Computed values

Task: estimate the r2SCAN+rVV10 result for monoclinic TlAgHg3S4 (C2, #5).
Answer: formation energy from the elements -0.2 eV atom⁻¹

Task: estimate the PBE result for La3Al4B12 (P4/mmm).
Answer: formation energy from the elements -0.4 eV atom⁻¹

Q: What does PBE give for monoclinic Si9C6N4 (Cm, #8)?
A: The formation energy from the elements is -0.5 eV atom⁻¹.

Task: estimate the PBE result for hexagonal NiCN2 (nickel cyanamide) (P63/mmc, #194).
Answer: formation energy from the elements 0.3 eV atom⁻¹